{"formula": "TaRhP(210)", "sg": "No. 62", "case": "P-terminated, with Ta beneath", "xc": "r2SCAN", "work function [eV]": 4.5}
{"formula": "m-Nb₁₂O₂₉(001)", "case": "terminated by 2 O, with O, 2 O and 3 Nb beneath", "xc": "r2SCAN", "work function [eV]": 3.3}
{"formula": "Mg4P6N12S", "sg": "I-43m", "case": "(211) surface, ending in half a plane of N over 2 P", "xc": "r2SCAN", "work function [eV]": 6.4}
{"formula": "Sc₂Pd₂In(201)", "sg": "No. 127", "case": "Pd-terminated, with Sc beneath", "xc": "r2SCAN", "work function [eV]": 3.8}
{"formula": "SrMgAu₂Ga₂(0001)", "sg": "No. 164", "case": "Sr-terminated, with Ga beneath", "xc": "r2SCAN", "work function [eV]": 3.0}
{"formula": "ScTiCu₄Ga₂(001)", "sg": "No. 123", "case": "ScGa-terminated, with 2 Cu beneath", "xc": "r2SCAN", "work function [eV]": 3.5}
{"formula": "YSc₂AlC(101)", "sg": "No. 123", "case": "ScAlC-terminated, with YSc beneath", "xc": "r2SCAN", "work function [eV]": 3.8}
{"formula": "MgRhCuAu(001)", "sg": "No. 47", "case": "CuAu-terminated, with MgRh beneath", "xc": "r2SCAN", "work function [eV]": 4.5}
{"formula": "Ca₂Pd₂Si(100)", "sg": "No. 43", "case": "terminated by half a layer of Si, with Ca beneath", "xc": "r2SCAN", "work function [eV]": 3.4}
{"formula": "CaRh₂Sn₂(100)", "sg": "No. 129", "case": "CaRh₂Sn₂-terminated, with CaRh₂Sn₂ beneath", "xc": "r2SCAN", "work function [eV]": 4.0}
{"formula": "TaV2C", "sg": "Cmcm", "case": "(001) surface, ending in TaC over V", "xc": "r2SCAN", "work function [eV]": 3.6}
{"formula": "Mn₃Co₄Si(001)", "sg": "No. 139", "case": "terminated by 2 Co, with MnSi beneath", "xc": "r2SCAN", "work function [eV]": 4.2}
{"formula": "Zr6O", "sg": "P-31m", "case": "(2-1-11) surface, ending in 3 Zr over O", "xc": "r2SCAN", "work function [eV]": 3.7}
{"formula": "Th3P4-type La₃Te₄(100)", "case": "terminated by half a layer of La, with 2 Te beneath", "xc": "r2SCAN+rVV10", "work function [eV]": 2.9}
{"formula": "RhAs₃(100)", "sg": "No. 204", "case": "As-terminated, with Rh beneath", "xc": "r2SCAN", "work function [eV]": 4.9}
{"formula": "ScZn₁₂(101)", "sg": "No. 139", "case": "Zn-terminated, with 4 Zn beneath", "xc": "r2SCAN", "work function [eV]": 4.4}